Calculated properties

formula & system & theory & remark & initial-state O 1s binding-energy shift (relative to its element's mean in the defect-free film) [eV] & initial-state O 1s binding-energy shift (relative to the same atom without the defect) [eV] \\
\hline
amorphous InGaZnO4 of low density (5.24 g/cm³) & O atom (bonded to 1 In and 2 Zn; 3.92 Å from the defect) at interstitial H (charge +1; as a hydroxyl; nearest metals In at 2.6 Å, In at 2.7 Å, In at 2.7 Å, Zn at 2.7 Å and Zn at 3.6 Å) & DFT-r2SCAN & not checked against measurements; a learned potential made the glass; without the cell's charged background, about 0.2 eV higher per unit of positive charge; with the core hole its sign may differ & -0.51 & 0.23 \\